Ca2RhIn3 intermetallic (P63/mmc) / r²SCAN / Ca 3d PDOS at E_F (states/eV/Ca atom) 0.33 / Rh 4d PDOS at E_F (states/eV/Rh atom) 0.50 / In 5s PDOS at E_F (states/eV/In atom) 0.036 / In 5p PDOS at E_F (states/eV/In atom) 0.48
cesium sodium molybdenum sulfide (CsNaMoS4) (P21/m) / r2SCAN+rVV10 / nearest-neighbour Mo–S distance 2.17 angstrom / nearest-neighbour Na–S distance 2.83 angstrom / nearest-neighbour Cs–S distance 3.40 angstrom
HfPd14In (P4/mmm) / r²SCAN / 5p orbital population per In atom (occupied states) 2.0 / DOS-weighted average of E − E_F over occupied In 5p states -3.82 eV
La4Zn3Bi8 (I-42m) / r2SCAN+rVV10 (remark: metallic, and in good metals electrons carry most of the heat) / B/G ratio 1.86 / longitudinal speed of sound 3.21 km s⁻¹ / transverse acoustic velocity 1.79 km s⁻¹ / Debye sound velocity v_D 2.00 km s⁻¹ / Debye characteristic temperature 193 K / minimum lattice thermal conductivity κ_min 0.40 W m⁻¹ K⁻¹
Ti5Rh6Au intermetallic (Immm) / r²SCAN / average Bader volume per Ti atom 9.3 Å³ / average Bader volume per Rh atom 18.7 Å³ / average Bader volume per Au atom 19.2 Å³
zinc technetium fluoride (ZnTcF6) (P-31c) / r²SCAN / energy above hull (E_hull) 6 meV atom⁻¹ / E_coh per atom 4.14 eV atom⁻¹ / volumetric mass density 4.59 g/cm³
Na3Sr3SbP2 (P-62m) / r2SCAN+rVV10 shifted to the HSE06 gap / calculated E_onset − E_g 0.47 eV / direct absorption edge (α = 10 μm⁻¹) 2.62 eV / direct contribution to the absorption coefficient at 589 nm 2.4 per μm / η_max of an ideal 0.5 μm thick solar cell (direct transitions only) 17.5 %
Y2Pd2Sn intermetallic (Cmmm) / r²SCAN / d_NN(Pd–Pd) 2.74 angstrom / nearest-neighbour Pd–Sn distance 2.77 angstrom / nearest-neighbour Y–Pd distance 2.92 angstrom